First-principles data

A chromium interstitial in orthorhombic Si2CN4 in Aea2 was studied in r2SCAN, where its distance from the Cr atom to its nearest neighbour, N (charge +3) equals 2.05 Å, its distance from the Cr atom to its nearest neighbour, N (charge +2) equals 2.11 Å, its distance from the Cr atom to its nearest neighbour, N (charge 0) equals 2.00 Å, its distance from the Cr atom to its nearest neighbour, C (charge -1) equals 2.02 Å, its distance from the Cr atom to its nearest neighbour, C (charge -2) equals 1.95 Å and its distance from the Cr atom to its nearest neighbour, C (charge -3) equals 2.02 Å.